Simulation summary

formula & space group & functional & result \\
\hline
In$_{3}$GaAs$_{3}$Bi & Cm & r2SCAN & formation energy -0.26 eV atom⁻¹ \\
Ba$_{3}$Zn$_{4}$Ge$_{2}$ & C2/m & r2SCAN & a 12.48 angstrom; unit-cell parameter b 4.411 angstrom; lattice constant c 9.174 angstrom; crystal density 5.420 g cm⁻³; average nearest-neighbor distance ⟨d$_{NN}$⟩ 2.860 angstrom; angle between the a and c axes of the conventional cell 96.82 degrees \\